With r2SCAN and HSE06, we obtain for orthorhombic KCu(CO3)F [Pmc21] an elastic stiffness C44 of 36.2 GPa, an elastic stiffness C55 of 18.8 GPa and an elastic stiffness C66 of 15.3 GPa.

With r2SCAN+U, we obtain for LaCr3(BO3)4 [R32] (at 300 K) a median mean free path of heat-carrying phonons of 22 nm, a median phonon group velocity (heat-carrying modes) of 3.1 km s⁻¹ and a median lifetime of the phonons responsible for heat conduction of 7.8 ps.

With HSE06 + SOC, we obtain for holes in rhombohedral Ba3Mo2O9 (barium molybdenum oxide) [R-3c] (remark: The holes are so heavy that they may hop rather than move in bands, which the calculation assumes) a Seebeck coefficient at 600 K and a carrier concentration of 1e+18 cm⁻³ of 764 μV/K, a Seebeck coefficient at 600 K and a carrier concentration of 1e+19 cm⁻³ of 565 μV/K, a Seebeck coefficient at 600 K and a carrier concentration of 1e+20 cm⁻³ of 367 μV/K and a Seebeck coefficient at 600 K and a carrier concentration of 1e+21 cm⁻³ of 170 μV/K.

With r2SCAN + SOC, we obtain for negative charge carriers (e⁻) in monoclinic CsAuSe3 (cesium gold selenide) [C2/c] a maximum power factor per unit relaxation time (PF/τ) at 300 K of 7.2 ×10¹⁰ W/(m K² s), a maximum power factor per unit relaxation time (PF/τ) at 600 K of 21 ×10¹⁰ W/(m K² s) and a maximum power factor per unit relaxation time (PF/τ) at 900 K of 33 ×10¹⁰ W/(m K² s).

With r2SCAN, we obtain for orthorhombic InP4N7 [Pmn21] an upper bound on the polarization switching barrier of 388 meV per atom, a polar double-well depth (upper bound) of 215 meV per atom and an E_nonpolar − E_polar of 215 meV per atom.

With r2SCAN, we obtain for HfZrO4 [I41md] (remark: without LO-TO splitting) a highest Γ-point phonon frequency of 790 cm-1.

With r2SCAN, we obtain for sodalite-type Na4Ga3Ge3O12Cl (remark: without LO-TO splitting) a highest Γ-point phonon frequency of 876 cm-1.

Calculations on orthorhombic MgVO3 (magnesium vanadium oxide) [Cmcm] with r2SCAN+U yield a thermal expansion coefficient along the a axis at 300 K of 4.7 10⁻⁶/K, a linear thermal expansion coefficient α_b at 300 K of -2.8 10⁻⁶/K and a linear thermal expansion coefficient along the c axis at 300 K of 3.3 10⁻⁶/K.

Calculations on hexagonal DyNi4B (dysprosium nickel boride) [P6/mmm] with r2SCAN yield a bulk resistivity at room temperature of 18 μΩ cm.

With r2SCAN + SOC, we obtain for orthorhombic Ba2SrCaSb2O [Immm] (remark: The undoped crystal's own electrons and holes change the coefficient by 10 μV/K or more up to 10¹⁹ per cm³ at 900 K, and the second set's often at heavier doping and lower temperature too. Those values hang on the gap, and on giving electrons and holes the same relaxation time. r2SCAN usually makes a gap too narrow. HSE06 gives these bands a gap of 0.76 eV) a σ_aa/τ at zero doping and T = 300 K of 4.1e-05 ×10¹⁸ per Ω m s, a σ_aa/τ at zero doping and T = 600 K of 0.025 ×10¹⁸ per Ω m s, a σ_aa/τ at zero doping and T = 900 K of 0.26 ×10¹⁸ per Ω m s, an undoped conductivity σ along lattice vector b divided by scattering time τ at 300 K of 2.9e-05 ×10¹⁸ per Ω m s, an undoped conductivity σ along lattice vector b divided by scattering time τ at 600 K of 0.017 ×10¹⁸ per Ω m s and an undoped conductivity σ along lattice vector b divided by scattering time τ at 900 K of 0.19 ×10¹⁸ per Ω m s.

With r2SCAN + SOC, we obtain for holes in BaGeS2 [P21/c] a Seebeck coefficient at 300 K and a carrier concentration of 1e+18 cm⁻³ of 559 μV/K, a Seebeck coefficient at 300 K and a carrier concentration of 1e+19 cm⁻³ of 361 μV/K, a Seebeck coefficient at 300 K and a carrier concentration of 1e+20 cm⁻³ of 170 μV/K and a Seebeck coefficient at 300 K and a carrier concentration of 1e+21 cm⁻³ of 45 μV/K.

Calculations on triclinic Bi4Ru2O11 (bismuth ruthenium oxide) [P-1] with r2SCAN (remark: without LO-TO splitting) yield a highest Γ-point phonon frequency of 774 cm-1.

With r2SCAN+rVV10, we obtain for rhombohedral CaIn2P2 (calcium indium phosphide) [R-3m] (at T = 600 K) a cubic-to-harmonic force ratio in percent at classical thermal displacements of 28, a four-phonon scattering as a percentage of all scattering of heat-carrying phonons of 11 and a percentage of κ_lat carried by phonon coherences of 4.

With r2SCAN+rVV10, we obtain for Ho2MgSe4 spinel a one-dimensional rms displacement of Ho atoms at 0 K of 0.037 angstrom, a one-dimensional rms displacement of Mg atoms at 0 K of 0.060 angstrom and a one-dimensional rms displacement of Se atoms at 0 K of 0.043 angstrom.

Calculations on tetragonal ordered Sn0.25Ge0.5Si0.25 [I-42d] with r2SCAN (remark: signs depend on the cell's orientation) yield a Pockels tensor component r63 of -0.44 pm/V and a Pockels tensor component r41 of -0.19 pm/V.

With r2SCAN, we obtain for trigonal TlPd2Se3 (thallium palladium selenide) [P-3m1] a maximum polar LO phonon wavenumber of 240 cm-1.